rev-vdW-DF2 run on alpha-cristobalite SiO2 (101) surface carrying 4.9 × 10¹⁴ single silanols/cm², band of the Si-O stretch of O bonded to Hf and Si (mixed with the Hf-O stretch of O bonded to Hf and Si; one mode per cell) at the reacting site before the step O-HfCl3* + Me2NNH2 → O-HfCl2(NHNMe2)* + HCl (earlier: HfCl4 binds at O-H and loses Cl as HCl), 1.6 nm² cell finished: mean length of the bonds involved in the stretch = 1.631 Å